Computed values

Sc1 Te2 Tl1 in R-3m by r²SCAN+rVV10 → field gradient Vzz (Tl) -4.71 ×10²¹ V/m², field gradient's asymmetry (Tl) 0.00, field gradient Vzz (Sc) -0.42 ×10²¹ V/m², field gradient's asymmetry (Sc) 0.00, quadrupole coupling size (Sc) 2.24 MHz, highest NQR line (Sc) 0.479 MHz
FePd8Ga2 in C2/m by r2SCAN → site moments (Fe) 3.51 μB
Pm1 S6 Tm3 in P2_1/m by r2SCAN → electron density of states mass 0.80 m_e, effective density of conduction states at 300 K 1.8e+19 per cm³, distance to the next conduction band 0.63 eV, hole mass 0.73 m_e, hole density of states mass 1.0 m_e, effective density of valence states at 300 K 2.5e+19 per cm³
Au1 Pd1 Y2 in P4/mmm by r2SCAN → nearest neighbours (Y–Pd) 3.05 Å, nearest neighbours (Y–Au) 3.09 Å
Ag1 Cl6 Na5 in C2/m by r2SCAN → mean electron effective mass 0.45 m_e
Br6 K2 Po1 in P2_1/c by r²SCAN+rVV10 → energy above hull 0.0 meV/atom, cohesive energy 2.70 eV/atom, density 4.17 g/cm³, formation energy with spin-orbit coupling -1.181 eV/atom
Ba2LaUS6 in P21/c by r²SCAN+rVV10 shifted to the HSE06 gap → computed onset above band gap 0.60 eV, onset of direct absorption at 10 per μm 3.44 eV, direct absorption at 589 nm 0.00 per μm, efficiency of an ideal solar cell 0.5 μm thick by direct absorption 2.2 %
K3CaV2O8 in C2/m by r2SCAN → energy above hull 50 meV/atom, cohesive energy 5.14 eV/atom, density 2.87 g/cm³